{"formula": "ordered PdTe₀.₅Se₁.₅", "sg": "Pc", "case": "neutral Pd vacancy (next to 4 Se and 2 Te), supercell of 24 atoms", "xc": "HSE06", "electronic DOS in a window of about ±0.4 eV centered on the Fermi energy [states/eV per atom]": 0.444}
{"formula": "RuNi3InSi7", "sg": "P1", "case": "close pair", "xc": "rev-vdW-DF2", "electronic DOS in a window of about ±0.4 eV centered on the Fermi energy [states/eV per atom]": 0.293}
{"formula": "TaNb2MoC2", "sg": "P3m1", "case": "B substituting for C (next to 6 Nb), 1 in 8", "xc": "HSE06", "electronic DOS in a window of about ±0.4 eV centered on the Fermi energy [states/eV per atom]": 0.259}
{"formula": "LaRh2Cu4", "sg": "I4/mmm", "case": "neutral La vacancy, 28-atom cell", "xc": "HSE12", "remark": "doubtful: the cells may be in different spin or electronic states, so their differences needn't come from the stated change", "electronic DOS in a window of about ±0.4 eV centered on the Fermi energy [states/eV per atom]": 0.392}